V2Ni9Pt [P4/mmm]; DFT-r2SCAN; density of states at the Fermi level: 0.49 per eV per atom
Y4SiTe3 [Cmmm]; r2SCAN+rVV10; average Bader volume per Y atom: 16.9 Å³; average Bader volume per Si atom: 35.9 Å³; average Bader volume per Te atom: 40.6 Å³
intermetallic TaPt8Al2 [C2/m]; DFT-r2SCAN; average Bader volume per Ta atom: 11.7 Å³; average Bader volume per Pt atom: 18.2 Å³; average Bader volume per Al atom: 4.8 Å³
Ba5Er8Zn4O21 [I4/m]; DFT-r2SCAN (remark: 4f levels left out); energy above hull (E_hull): 0.0 meV atom⁻¹; crystallographic density Dx: 8.27 g/cc
Ca2GeSe4 [Ama2]; r2SCAN+rVV10; minimum germanium–selenium bond distance d_min: 2.35 angstrom; minimum calcium–selenium bond distance d_min: 2.85 angstrom
barium copper germanide Ba3Cu2Ge4 [C2/m]; DFT-r2SCAN; elastic stiffness constant C11: 85.8 GPa; elastic stiffness constant C12: 30.8 GPa; elastic stiffness constant C13: 30.6 GPa; elastic stiffness constant C22: 92.0 GPa; elastic stiffness constant C23: 33.3 GPa; elastic stiffness constant C33: 89.9 GPa
potassium iron oxide K3Fe2O4 [Fdd2]; r2SCAN+U; electron effective mass: 1.10 m_e
hexagonal BaVSe3; DFT-r2SCAN; fractional change in magnetic moment per fractional change in volume: 0.32; hydrostatic bulk modulus: 44.8 GPa
intermetallic BaPd3Zn9 [C2/m]; DFT-r2SCAN; formation energy from the elements: -0.3 eV per atom
Sc3Mg7 [C2/m]; DFT-r2SCAN; incompressibility: 46 GPa
hafnium zirconium nitride HfZrN [P3m1]; DFT-r2SCAN; Hf 5d electron count per atom (filled states): 2.7; DOS-weighted average of E − EF over occupied Hf 5d states: -2.21 eV; Zr 4d electron count per atom (filled states): 2.8; DOS-weighted average of E − EF over occupied Zr 4d states: -2.00 eV; N 2p electron count per atom (filled states): 4.1; DOS-weighted average of E − EF over occupied N 2p states: -5.08 eV
Ba3CoRu2O9 [Cmcm]; DFT-HSE06; size of the largest magnetic moment inside any cobalt atomic sphere: 2.64 μ_B; size of the largest magnetic moment inside any ruthenium atomic sphere: 1.51 μ_B; size of the largest magnetic moment inside any oxygen atomic sphere: 0.23 μ_B
Ce3TaO6Br3 [P63/m]; r2SCAN+U; minimum tantalum–oxygen bond distance d_min: 2.00 angstrom; minimum cerium–oxygen bond distance d_min: 2.28 angstrom; minimum oxygen–bromine bond distance d_min: 3.15 angstrom
intermetallic Co5Ni2 [C2/m]; DFT-r2SCAN; magnetization M: 1.5 μB/atom
HfZr2IrAu2Al3 [Amm2]; DFT-r2SCAN; modulus of elasticity in shear: 75.5 GPa; modulus of elasticity in tension: 195 GPa; Poisson ratio (ν): 0.29; crystallographic density Dx: 10.5 g/cc; hydrostatic bulk modulus: 156 GPa; universal anisotropy index A^U: 0.35
AuGaTe3 [P-1]; r2SCAN+rVV10; V/N: 30 Å³/atom